MnCuAuAl (F-43m, No. 216) was studied in r²SCAN, where its energy of formation equals -0.29 eV per atom.
triclinic rubidium niobate was studied in PBE, where its energy of formation equals -2.51 eV per atom.
Within r2SCAN+U, NaV2F6 (P312) is found to have an energy of formation of -3.09 eV per atom.
Within r²SCAN, PdAuGa4 (R-3m) is found to have an energy of formation of -0.34 eV per atom.
Cs<sub>2</sub>LiCr<sub>3</sub>F<sub>10</sub> (C2/m, No. 12) was studied in r2SCAN+U, where its energy of formation equals -2.96 eV per atom.
Within r²SCAN, GdTaO4 (I41/a) is found to have an energy of formation of -3.50 eV per atom.
KAs(N<sub>3</sub>) (P-42m, No. 111) was studied in r2SCAN+rVV10, where its energy of formation equals -0.02 eV per atom.
Within r²SCAN, Li<sub>9</sub>Cr<sub>2</sub>N<sub>7</sub> (R3, No. 146) is found to have an energy of formation of -0.72 eV per atom.
Within PBE, ScFeCo (Cmcm, No. 63) is found to have an energy of formation of -0.32 eV per atom.
potassium tetrabromomercurate(II) (Fd-3m, No. 227) was studied in r2SCAN+rVV10, where its energy of formation equals -1.31 eV per atom. As measured, K2HgBr4 (phase not stated) has a formation enthalpy of -963.6 kJ/mol.
ReP<sub>2</sub>O<sub>7</sub> (P2<sub>1</sub>, No. 4) was studied in r²SCAN, where its energy of formation equals -2.08 eV per atom.
Fe2O(PO4) (I41md) was studied in PBE0, where its energy of formation equals -2.06 eV per atom.